First-principles data

W diffusion along the Σ9 (114)[1-10] symmetric tilt grain boundary in bcc Mo
functional: r²SCAN
remark: this method missed its lab check
Em of the substitutional W–Mo vacancy pair along [1-10]: 1.41 eV
Em of the substitutional W–Mo vacancy pair along [22-1]: 1.41 eV
diffusion barrier of the W interstitial or interstitialcy along [1-10]: 1.00 eV
diffusion barrier of the W interstitial or interstitialcy along [22-1]: 1.11 eV